* CsHgZnCl5 (space group #15): r2SCAN+rVV10 electrons per atom (filled shells, Cs 5p) 6.0, band centre from the valence band top (filled shells, Cs 5p) -5.83 eV, electrons per atom (filled shells, Hg 5d) 10, band centre from the valence band top (filled shells, Hg 5d) -5.23 eV, electrons per atom (filled shells, Zn 3d) 10, band centre from the valence band top (filled shells, Zn 3d) -4.90 eV